DFT results

When a (10-10)-oriented CuPd<sub>6</sub>AuSn<sub>4</sub> surface [P-3m1, no. 164] (t<sub>film</sub> = 3.9 Å) is calculated with DFT (r2SCAN), the work function is 4.53 eV.
We ran r2SCAN+D3(BJ)-ATM on ScIn<sub>3</sub>S<sub>6</sub> [P2<sub>1</sub>/m, no. 11] and found that its hole mass (harmonic mean over directions) is 1.147 m_e.
When an ultrathin sheet of CaCdI<sub>4</sub> [C2/m, no. 12] (1 monolayer) is calculated with HSE06+D3, the ionization energy is 7.25 eV.
We ran hybrid DFT (HSE06) on Nb<sub>8</sub>Ni<sub>3</sub>Pt [C2/m, no. 12] and found that its density of states within about 0.4 eV of the Fermi level is 0.626 states/eV per atom and its energy of mixing from Nb2Pt and Nb2Ni in the Fmmm structure is -3.465 meV/atom.